DFT results

BaSrGe2 (Pmc21), (010) surface, 12.5 Å film; HSE06 (remark: doubtful: it includes the strain energy of another functional's geometry); surface formation energy 0.69 J/m²
Y3ZrAs4 (Cmmm), P substituting for As (next to 4 Y and 2 Zr), 1 in 16; MS0 (remark: doubtful: it includes the strain energy of another functional's geometry); substitutional energy -0.21 eV
Cs2MnF5 (P4/mmm, tetragonal), Cd on the Mn site (Cd_Mn), 1 in 4; r2SCAN (remark: not the ground state; doubtful); calculated largest gap near EF 0.817 eV
Ti2AlC MAX phase; mBEEF; mean density of states in a window of roughly ±0.4 eV centred on EF 0.371 states/eV per atom
In4GaP4As (Imm2), (100) surface, 4.1 Å film; r2SCAN+D3(BJ); surface formation energy 0.69 J/m²
NiBiTe (P3m1, trigonal), (11-20) surface, 12.0 Å film; SG4; mean density of states in a window of roughly ±0.2 eV centred on EF 0.437 states/eV per atom
BaSiO3 (R-3m); PBEsol; me* 0.41 mₑ
MgYAg2 (P4/mmm, tetragonal); MACE-MPA-0 (machine-learned potential); B0 52 GPa